Formula & Space group & experiment & Functional & Remark & Heat of formation [eV per atom] \\
\hline
trigonal TiSi3C4 & P3m1, No. 156 & - & PET-OMAD-S (machine-learned potential) & - & -0.2 \\
cubic ScRhCuMg & F-43m, No. 216 & - & optB88-vdW & - & -0.5 \\
ScAu4Al & F-43m & - & HSE06 & - & -0.3 \\
CdGa2Se3Te & P1 & - & r2SCAN+D3(BJ)-ATM & doubtful: it includes the strain energy of another functional's geometry & -0.7 \\
MgHg2Zn3O6 & P3m1 & - & r2SCAN+D3(BJ)-ATM & - & -1.3 \\
ZnCd3Te4 & R3m & - & revTPSS & doubtful: it includes the strain energy of another functional's geometry & -0.3 \\
orthorhombic CaLaIrGa & Amm2, No. 38 & - & PET-MAD-S 1.6 (machine-learned potential) & - & -0.7 \\
tetragonal Al2Se2Te & I4_1md, No. 109 & - & PET-OMAD-S (machine-learned potential) & - & -0.7 \\
rhombohedral ZnSiO3 & R-3c, No. 167 & ZnSiO3 (phase not stated): formation enthalpy -294.6 kcal/mol (298 K) & r2SCAN & - & -2.2 \\
Cs2La2ZnCdS6 & Amm2 & - & PET-OMat-S+D3(BJ) (machine-learned potential) & - & -1.6 \\
tetragonal Nb4Co4Ga2BiSb & I-4, No. 82 & - & LDA & doubtful: it includes the strain energy of another functional's geometry & -0.4 \\
cubic Sr2Rh & Fm-3m, No. 225 & - & LDA & - & -0.1 \\
rhombohedral YZr3Al8 & R3m, No. 160 & - & r2SCAN+SOC & - & -0.6 \\
Ga2Al2N3Sb & Cm & - & SOGGA & - & -0.3 \\
orthorhombic VRh & Cmcm, No. 63 & - & PBEsol & - & -0.4 \\
tetragonal CoCuSn2 & I-4m2, No. 119 & - & HSE06 & doubtful & 0.2 \\